Calculated properties

PBEsol predicts that rhodium cluster (n = 3) on a bare MgO(100) substrate (lowest-energy structure found, unreacted with the surface) (remark: the same calculation in r2SCAN+rVV10 missed its lab check) has a binding energy per atom against isolated adatoms (positive if bound) of 1.55 eV, an energy to detach one atom as an isolated adatom of 2.63 eV, an energy per atom relative to the bulk metal of 3.15 eV and a binding energy per atom against free atoms (positive if bound) of 3.52 eV.